Computed values

individual Mg atom on an uncovered InP(110) substrate by r²SCAN+rVV10 (remark: the adatom is metastable, as it's lower once it enters or rearranges the surface) => distance to the nearest P atom (at its lowest site) 2.67 Å, height above the clean surface's outermost atom (at its lowest site) 0.67 Å, Bader charge (at its lowest site) 1.42 e, magnitude of its Hirshfeld spin moment (at its lowest site) 0.00 μB